DFT results

HfO2 (space group Pca21)
functional: DFT (PBE)
lowest optical phonon at the zone centre (negative if imaginary): 116.3 cm⁻¹
mean electronic relative permittivity: 4.992
long-wavelength refractive index (mean over directions): 2.234
observed: HfO2 (phase not stated): electronic permittivity 4 (refractive index squared), refractive index 1.95 (infrared)